## Ti diffusion along the coincidence interface of Mo(110) with Ti-terminated TiN(111), 14:13 coincidence cell, rotation angle 0.8°, TiN strained by 0.2% and -2.7%
DFT (r2SCAN) results
remark: this method missed its lab check; an idealized interface
E$_m$ of the substitutional Ti–Mo vacancy pair along [$\bar{1}$11]: 1.47 eV
E$_m$ of the substitutional Ti–Mo vacancy pair along [1$\bar{1}$2]: 1.47 eV